{"compound": "HCOO adsorbed on Ru(0001) precovered with 1.3 PhEt per nm²", "system": "1.59 nm² cell, PhEt: ethylbenzene", "method": "r2SCAN+rVV10//rev-vdW-DF2", "remark": "the same calculation in rev-vdW-DF2 missed its lab check on clean surfaces; the clean surface's cell may differ in width", "change in adsorption energy from the clean surface (positive if weaker) [eV]": -0.08}
{"compound": "MoO2F2 adsorbed on Mo(110) precovered with 10.7 H per nm²", "system": "1.12 nm² cell", "method": "optB88-vdW//rev-vdW-DF2", "remark": "the same calculation in rev-vdW-DF2 missed its lab check on clean surfaces; it may split as it lands", "change in adsorption energy from the clean surface (positive if weaker) [eV]": 0.53}
{"compound": "Rh(C2H4)2Cp adsorbed on Rh(111) precovered with 10.2 O per nm²", "system": "1.57 nm² cell", "method": "optB88-vdW//rev-vdW-DF2", "remark": "the same calculation in rev-vdW-DF2 missed its lab check on clean surfaces; it binds differently on the clean surface", "change in adsorption energy from the clean surface (positive if weaker) [eV]": -0.07}
{"compound": "N₂H₄ on Ir(111) with 1.9 preadsorbed MeCp ligands per nm²", "system": "1.61 nm² cell", "method": "RPBE//rev-vdW-DF2", "remark": "the same calculation in rev-vdW-DF2 missed its lab check on clean surfaces; the clean surface's cell may differ in width", "change in adsorption energy from the clean surface (positive if weaker) [eV]": 0.43}